When ordered GaP0.25As0.75 [#38] (uniaxially strained by +3.6% along [100]) is calculated with PBE (remark: doubtful: the gap is so narrow that the bands may be inverted), the hole mass (harmonic mean over directions) is 0.158 m_e.